First-principles data

- Cu2MgGeTe4 (#121): r²SCAN and r²SCAN+rVV10 optical permittivity ε_opt 12.4, ionic permittivity 1.50, refractive index 3.52, birefringence Δn 0.317, normal-incidence reflectance below the band gap 0.311, electronic contribution to the polarizability 42.4 Å³ per formula unit